Computed values

Ti5NbN6 (C2/m) / r2SCAN meta-GGA / position of the reflectivity dip 400 nm / dip reflectance 13 %
C11H8Br2 (P21) / HSE06 hybrid DFT / calculated band gap Eg 3.04 eV
SnGa3Pt4Y2 (P-4m2) / r2SCAN meta-GGA (remark: metallic, and in good metals electrons carry most of the heat) / B/G 3.41 / longitudinal sound velocity 4.18 km s⁻¹ / S-wave velocity VS 1.92 km s⁻¹ / mean sound velocity vm 2.16 km s⁻¹ / Debye temperature θD 241 K / minimum phonon thermal conductivity 0.63 W/m·K
RuPS (P21) / r2SCAN meta-GGA / C44 108 GPa / C55 108 GPa / C66 121 GPa / C15 13.4 GPa / C25 -15.2 GPa / C35 -33.3 GPa
LaOsSi3 (I4mm) / r2SCAN meta-GGA / number of 3p electrons per silicon atom in filled states 2.7 / mean energy of the filled silicon 3p states measured from the Fermi level -3.70 eV
Sn4PuTe5 (I4/mmm) / r2SCAN+rVV10 / volume per atom 32.1 Å^3/atom
VHSeS (R3m) / HSE06 hybrid DFT / calculated band gap Eg 1.41 eV
Y2ErDyN4 (P2/m) / r2SCAN meta-GGA / dNN(Er–N) 2.43 Å / dNN(Dy–N) 2.44 Å / dNN(Y–N) 2.44 Å
LiPuF6 (R-3) / r2SCAN shifted to the HSE06 gap / refractive index in the long-wavelength limit 1.59 / ion-clamped dielectric constant 2.54 / n at 589 nm 1.61 / birefringence in the long-wavelength limit 0.002 / birefringence (λ = 589 nm) 0.002 / νd 43
C14H9CuNO5 (P21) / r2SCAN+rVV10 / electron effective mass along the b axis 13 m₀
chromous hydrazine sulfate (P-1) / r2SCAN+rVV10 / number of 3p electrons per sulfur atom in filled states 1.2 / normalized first moment of the occupied S 3p projected density of states about the VBM -9.08 eV / number of 2p electrons per oxygen atom in filled states 4.8 / normalized first moment of the occupied O 2p projected density of states about the VBM -5.75 eV
Zn2AgKCl6 (C2/c) / r2SCAN+rVV10 shifted to the HSE06 gap / n (λ = 589 nm, E at 40° to a) 1.72 / RI at 589 nm (along b) 1.73 / refractive index n for 589 nm light polarised at 49° to the c axis 1.75
NpMnSr2Se5 (Cmc21) / r2SCAN+rVV10 / onset of opposite-spin states below the top of the valence band 0.94 eV / spin splitting between the conduction band edges 0.83 eV
LiBiC2O6 (R-3) / r2SCAN meta-GGA / mean Bader charge on lithium atoms 0.92 e / mean Bader charge on bismuth atoms 2.10 e / mean Bader charge on carbon atoms 2.36 e / mean Bader charge on oxygen atoms -1.29 e
BaBiRuO6 (P312) / r2SCAN meta-GGA / pressure derivative of the band gap 2.0 meV/GPa / calculated change in band gap per unit volumetric strain -0.16 eV / calculated direct-gap volume deformation potential aV -0.21 eV / d ln M/d ln V 0.02 / bulk modulus B 79.1 GPa
Ni2CuGa (Pmmn) / r2SCAN meta-GGA / number of 4p electrons per gallium atom in filled states 2.7 / mean energy of the filled gallium 4p states measured from the Fermi level -4.17 eV